Formula, Space group, Case, Theory, DOS within ~0.2 eV of E_F [states/eV per atom], Energy relative to the unstrained structure [meV/atom], Tangential stress [GPa]
NbZr3N4, Cmmm, +4.5% shear strain between [001] and [100], LAK, 0.390, 16.78, 9.844